Rb2LaMg3F12 in R-3m, rhombohedral / DFT-r2SCAN / nearest neighbours (Mg–F) 1.97 Å / nearest neighbours (La–F) 2.44 Å / nearest neighbours (Rb–F) 2.70 Å
Zr2NiSi in P21/m, monoclinic / DFT-r2SCAN / nearest neighbours (Ni–Si) 2.36 Å / nearest neighbours (Zr–Ni) 2.65 Å